According to RPBE on r2SCAN+rVV10 geometries, a short-circuited Cu(111)/HfO2(001)/Cu(111) capacitor with a polar Pca2_1 film (8 cation planes thick, fcc Cu strained to fit the film, abrupt single-domain model, polarization counted from cubic fluorite) (remark: not checked against measurements; the electrode is strained by up to 5.3%) has a through-thickness electric field in the film (positive along P, negative against it) of 1.3 MV/cm.
According to RPBE, a 3-atom In cluster on bare TiN(111), ending in Ti (lowest form found, unreacted with the surface) (remark: the same calculation in r2SCAN+rVV10 missed its lab check; the program warned about an electronic state; the slab's magnetism may be an artefact) has an energy gain per atom on clustering of isolated adatoms (positive if clustering is favourable) of 0.15 eV and a ΔE for detaching one adatom to infinite separation on the surface of 0.28 eV.